Calculated properties

cleavage of AlH(CH3)* into Al(CH3)* + H* on a D0₂₃ ZrAl3(110) slab terminated by Al; harmonic transition-state theory on RPBE//rev-vdW-DF2; decadic logarithm of the forward rate coefficient in s⁻¹ at 200 °C: 11.4; decadic logarithm of the forward rate coefficient in s⁻¹ at 300 °C: 11.9; decadic logarithm of the forward rate coefficient in s⁻¹ at 400 °C: 12.2; log10 of the reverse rate coefficient in s⁻¹ per surface site at 300 °C, for unit coverages of the reacting species: 11.8